Computed values

Calculations on FePt3Ga (space group C2/c) with r2SCAN meta-GGA yield a magnetization M of 0.78 μ_B/atom.
With HSE06 hybrid DFT, we obtain for the (10-10) surface of EuCdSn (space group P63mc) (16.9 Å film) a magnetization M of 2.43 μ_B/atom.
Calculations on the (110) surface of MnFe3 (space group P4/mmm) (5.9 Å film) with r2SCAN meta-GGA yield a magnetization M of 2.88 μ_B/atom.
Calculations on Fe2Al (space group P-3m1) with PBEsol+SOC yield a magnetization M of 1.38 μ_B/atom.
With HSE06 hybrid DFT, we obtain for FeRh₂Al₈ (space group No. 71) (remark: not the ground state) a magnetization M of 0.13 μ_B/atom.
With r²SCAN+rVV10, we obtain for the (100) surface plane of WVO₄ (space group No. 31) (thickness t = 5.6 Å) a magnetization M of 0.33 μ_B/atom.
With DFT-LDA, we obtain for the (101) surface of CrRu5Si4 (space group P4/mmm) (8.5 Å film) (remark: not the ground state) a magnetization M of 0.19 μ_B/atom.
Calculations on the (001) surface plane of Mn₆Co₅Ni (space group No. 71) (thickness t = 12.0 Å) with BEEF-vdW yield a magnetization M of 2.28 μ_B/atom.
With DFT (PBEsol), we obtain for the (110) surface plane of VSnS₄ (space group No. 74) (thickness t = 4.9 Å) a magnetization M of 0.04 μ_B/atom.
With DFT (PBEsol), we obtain for the (010) surface plane of Mn₆Co₅Ge (space group No. 65) (thickness t = 12.1 Å) a magnetization M of 1.98 μ_B/atom.
Calculations on the (001) surface plane of CoPt₂ (space group No. 63) (thickness t = 7.6 Å) with r2SCAN meta-GGA yield a magnetization M of 0.93 μ_B/atom.
With DFT (PBEsol), we obtain for the (110) surface plane of TiMnRuAl (space group No. 216) (thickness t = 4.2 Å) (remark: doubtful) a magnetization M of 0.65 μ_B/atom.
With r2SCAN meta-GGA, we obtain for HfFePtAl (space group No. 216) a magnetization M of 0.25 μ_B/atom.
Calculations on Zr₃Fe₂Rh (space group No. 123) with DFT (PBEsol) yield a magnetization M of 0.15 μ_B/atom.
With HSE06 hybrid DFT, we obtain for Ti₂MnTe₆ (space group No. 12) a magnetization M of 0.38 μ_B/atom.
With r2SCAN meta-GGA, we obtain for the (110) surface plane of cesium sodium iron chloride double perovskite (thickness t = 10.9 Å) a magnetization M of 0.50 μ_B/atom.